chalcopyrite NaPN2 (I-42d) was studied in HSE06@PBE, where its calculated E$_{gap}$ equals 6.14 eV.